DFT results

Calculations on α-quartz SiO2 with PET-OMat-S (machine-learned potential) yield an E − E_rutile of -185.7 meV/atom.